Computed values

Calculations on the (010) surface of CoB4 (Pnnm) (10.6 Å film) with DFT (PBE) yield a work function of 5.47 eV.